Simulation summary

Q: What does PET-OMAD-S (machine-learned potential) give for WRh (space group No. 51) (remark: without LO-TO splitting)?
A: The maximum zone-center phonon frequency (no LO-TO splitting) is 239 cm⁻¹.

Task: estimate the rVV10 result for C₃H₂₀Cl₂N₂O₅Pt (space group No. 2) (remark: without LO-TO splitting).
Answer: maximum zone-center phonon frequency (no LO-TO splitting) 3606 cm⁻¹

Task: estimate the DFT (PBEsol) result for NaGaSb (space group C2/m) (remark: without LO-TO splitting).
Answer: maximum zone-center phonon frequency (no LO-TO splitting) 228 cm⁻¹

Task: estimate the MACE-MPA-0 (machine-learned potential) result for PtTaF₆ (space group No. 225) (remark: without LO-TO splitting).
Answer: maximum zone-center phonon frequency (no LO-TO splitting) 673 cm⁻¹

Q: What does rVV10 give for C₆H₁₀ClNO₂ (space group No. 2) (remark: without LO-TO splitting)?
A: The maximum zone-center phonon frequency (no LO-TO splitting) is 3226 cm⁻¹.

Q: What does PET-OMat-S (machine-learned potential) give for SrMgLi2Ga2 (space group P-3m1) (remark: without LO-TO splitting)?
A: The maximum zone-center phonon frequency (no LO-TO splitting) is 360 cm⁻¹.

Q: What does DFT (PBEsol) give for Ba2CoNaN (space group P4/mmm) (remark: without LO-TO splitting)?
A: The maximum zone-center phonon frequency (no LO-TO splitting) is 724 cm⁻¹.

Task: estimate the MACE-MPA-0 (machine-learned potential) result for MgCd₃Hf₄N₈ (space group No. 5) (remark: without LO-TO splitting).
Answer: maximum zone-center phonon frequency (no LO-TO splitting) 682 cm⁻¹

Q: What does rev-vdW-DF2 give for In₂Ge₂O₅ (space group No. 164) (remark: without LO-TO splitting)?
A: The maximum zone-center phonon frequency (no LO-TO splitting) is 478 cm⁻¹.

Q: What does DFT (PBEsol) give for HfZr₂TiO₈ (space group No. 21) (-3% (010) biaxial strain) (remark: without LO-TO splitting)?
A: The maximum zone-center phonon frequency (no LO-TO splitting) is 854 cm⁻¹.

Task: estimate the PET-MAD-S 1.6 (machine-learned potential) result for RaMgPH (space group No. 156) (remark: without LO-TO splitting).
Answer: maximum zone-center phonon frequency (no LO-TO splitting) 1045 cm⁻¹

Task: estimate the rVV10 result for ZrSnPtSe₆ (space group No. 156) (remark: without LO-TO splitting).
Answer: maximum zone-center phonon frequency (no LO-TO splitting) 238 cm⁻¹

Q: What does PET-OMat-S (machine-learned potential) give for RuCoNi₂Al₄ (space group No. 38) (remark: without LO-TO splitting)?
A: The maximum zone-center phonon frequency (no LO-TO splitting) is 421 cm⁻¹.

Task: estimate the PET-MAD-S 1.6 (machine-learned potential) result for TaW₂Ag (space group No. 225) (remark: without LO-TO splitting).
Answer: maximum zone-center phonon frequency (no LO-TO splitting) 183 cm⁻¹

Task: estimate the MACE-MPA-0 (machine-learned potential) result for Ir₄HgTl₃ (space group No. 123) (remark: without LO-TO splitting).
Answer: maximum zone-center phonon frequency (no LO-TO splitting) 151 cm⁻¹

Q: What does PET-OMAD-S (machine-learned potential) give for Ta₅Nb₄ (space group No. 69) (remark: without LO-TO splitting)?
A: The maximum zone-center phonon frequency (no LO-TO splitting) is 167 cm⁻¹.